- Ag6 Pt5 [C2/m, no. 12]: DFT (r2SCAN) magnetic moment per atom 0.00 Bohr magnetons per atom
- TiMnGa2 [P4/mmm], (111) surface: RPBE RPBE ΔE_ads(*C) 2.74 eV
- Al3 Th1 [Pm3̄m, no. 221]: DFT (r2SCAN) crystallographic density Dx 6.02 g/cm^3, E_hull (compound itself excluded from the hull) 128 meV/atom, crystal binding energy relative to isolated atoms 4.48 eV atom⁻¹, density of states at the Fermi level 0.48 per eV per atom; vs experiment: Al3 Th1 (hexagonal, P63/mmc): density 6.14 g/cm³ (powder, experimental density; X-ray density is identical)
- Nb3 W5 [Im3̄m, no. 229], (321) face: DFT (r2SCAN) surface energy σ 3.39 J/m2
- C4 Rh1 Sc3 [C2/m, no. 12]: DFT (r2SCAN) magnetic moment per atom 0.00 Bohr magnetons per atom
- Al1 Pt6 Sr2 [C2/m, no. 12]: r2SCAN+rVV10 shear modulus G 57 GPa, tensile modulus 151 GPa
- SrRuF6 [P-1]: DFT (r2SCAN) (remark: the magnetic order is undecided) magnetic moment per atom 0.00 Bohr magnetons per atom
- KSCN (potassium sulfocyanate) [Pnma, no. 62]: DFT (r2SCAN) crystallographic density Dx 1.57 g/cm^3, E_hull (compound itself excluded from the hull) 47 meV/atom, crystal binding energy relative to isolated atoms 4.56 eV atom⁻¹; vs experiment: KSCN (Pbcm): density 1.88 g/cm³ (298 K)